{"formula": "complex of one oxygen vacancy and added NH near the boundary between an amorphous SiO2 film and the underlying amorphous InGaZnO4 (atomistic model 2)", "case": "1.7 Å into the a-SiO2 from interface 1", "xc": "HISS", "remark": "one site in one model; includes a wider rearrangement of the stack; the passivant doesn't stay bonded at the defect; not checked against measurements", "Eb vs. free NH radical (EF = E_VBM of a-InGaZnO4, positive if bound) [eV]": 4.71, "binding energy of NH relative to the free radical (Fermi energy at the centre of the band gap of amorphous InGaZnO4, positive if favourable) [eV]": 4.90}